First-principles data

When Cu on B's site in c-BN (charge 0, spin 1, about C2v symmetry, nucleus: B with 4 N at 1.53 to 1.57 Å, 2.65 Å from the atom with the most spin, mean of 4 alike) is calculated with HSE06 (remark: in a test radical the isotropic part was over 25% off the all-electron value), the A(¹¹B) principal value (smallest in magnitude) is -3.76 MHz, the middle ¹¹B hyperfine tensor eigenvalue (ordered by magnitude) is -6.29 MHz, the ¹¹B hyperfine tensor eigenvalue of largest magnitude is -7.12 MHz and the core-polarization correction to the ¹¹B Fermi-contact hyperfine coupling is 0.56 MHz.